Calculated properties

orthorhombic AuCuIn [Cmcm], (001) plane strained biaxially by -1% / GGA-PBE / near-Fermi-level density of states (DOS, window half-width ≈ 0.2 eV) 0.275 states/eV per atom / strain energy 1.507 meV atom⁻¹ / avg. in-plane stress (+ = tension) -1.256 GPa
rhombohedral CrMoC<sub>2</sub> [R-3m] / r²SCAN / near-Fermi-level density of states (DOS, window half-width ≈ 0.2 eV) 0.426 states/eV per atom / average Fermi velocity 3.862 10⁵ m/s / spin polarisation near the Fermi level 23.53 % / largest local spin magnetic moment μ<sub>spin</sub> 2.326 μB